At the HISS + transition-state theory with r2SCAN prefactors level, hydrogen interstitial (H_i) in a-In-Ga-Zn-O with In:Ga:Zn = 10:1:1 (177-atom sample no. 5) (remark: a learned potential made the glass; the activation energy is too high, to judge by measurements) shows a log10 diffusion coefficient (cm²/s) of the defect with charge +1 at T = 100 °C of -22.8, a log10 diffusion coefficient (cm²/s) of the defect with charge +1 at T = 200 °C of -18.1, a log10 diffusion coefficient (cm²/s) of the defect with charge +1 at T = 300 °C of -15.1 and a log10 diffusion coefficient (cm²/s) of the defect with charge +1 at T = 400 °C of -12.9. According to HSE06 ΔSCF on r2SCAN+rVV10 geometries, a Ga atom (in C4H10Ga; bonded to 2 C, and to 2 O of the surface) of the adsorbed product of the step O-H* + GaEt3 → O-GaEt2* + C2H6 on hydroxylated (0001) surface of wurtzite ZnO with 5.6 bridging OH groups per nm² (coverage 0.92 per nm²) (remark: not checked against measurements; the slab has an unscreened polarization field; the product may have lower forms) has a core-level Ga 2p3/2 binding-energy shift (relative to Ga bonded to 3 C in gaseous GaEt3) of -3.15 eV. At the r²SCAN level, a silicon dangling bond back-bonded to three silicon atoms near the interface of Si$_2$N$_2$O with Si(001) (1.0 Å into the Si from interface 2, total charge -1, reaction: Si-H → H in one of that atom's back bonds) (remark: one path at one site in one model; a carrier stays in the bands, so the reacting atoms have another charge; the same calculation in HSE06 missed its lab check) shows a forward barrier height of 1.64 eV, a back-reaction barrier, E$_b$,rev of 0.24 eV and a reaction energy of 1.40 eV. At the r²SCAN level, an In atom (bonded to 6 O; to 5 O without the defect; 3.51 Å from the defect) at interstitial H (charge -1; as a hydroxyl; nearest metals Zn at 2.2 Å, Zn at 2.3 Å, In at 2.5 Å, In at 2.6 Å and In at 2.7 Å) in amorphous InGaZnO$_4$ quenched at 270 K/ps (remark: such values missed their lab check, which had only other elements; a learned potential made the glass; metals trap two of the electrons, and in HSE06 such forms are almost never as stable as charge +1; includes a lasting rearrangement of the glass) shows a ¹¹⁵In quadrupole coupling C_Q (eQV_zz/h) of 162 MHz and an EFG asymmetry parameter η of 0.63. At the DD-PBE0 on HSE06 geometries level, As on Zr's site in monoclinic ZrO2 (P21/c) (charge 0, spin 1/2, about C1 symmetry, nucleus: As with 4 O at 1.78 to 2.15 Å, part of the defect and with the most spin) (remark: this charge is never the stable one) shows a quadrupole coupling constant e²qQ/h of ⁷⁵As of -80.8 MHz and an integrated spin magnetization in the atom's Voronoi volume of 0.346 electrons. At the ωB97M-V//PBE0-D3(BJ) level, the gas-phase reaction GaH2Et → GaH + C2H6 (remark: not checked against measurements) shows a reaction enthalpy at 298 K of 37.4 kJ mol⁻¹, a Gibbs free energy of reaction at 298 K and 1 bar of 3 kJ mol⁻¹, a Gibbs free energy of reaction at 500 K and 1 bar of -20 kJ mol⁻¹ and a Gibbs free energy of reaction at 700 K and 1 bar of -42 kJ mol⁻¹. At the HSE06-D3(BJ)//r2SCAN+rVV10 with a ωB97M-V cluster correction level, the etch step (*O)3Si(OH) + HF(g) → (*O)3SiF + H2O(g) (HF replacing OH, with a neighbouring group of the surface as the proton's relay) on α-quartz SiO2(10-10) with 7.6 vicinal silanols per nm² (1.31 nm² cell) (remark: r2SCAN+rVV10 missed its lab check on barriers; a higher saddle may lie on the way) shows an activation barrier relative to the adsorbed reactants of 1.65 eV, a saddle-point energy relative to the separated-reactant asymptote of 1.02 eV, a backward activation energy E$_a$,b (adsorbed products as reference) of 1.39 eV and an overall activation barrier including desorption (largest uphill energy difference from any state to a later one) of 1.70 eV. According to HISS, one N atom replacing one O atom in a-In$_2$O$_3$ (at an O site originally bonded to In at 2.04 Å, In at 2.05 Å, In at 2.10 Å) (remark: a learned potential made the glass; not checked against measurements, and a related check on crystals missed; a single hole may be bound too weakly; one site in one model; may include the glass's own relaxation) has a correlation energy U including structural relaxation of -0.07 eV.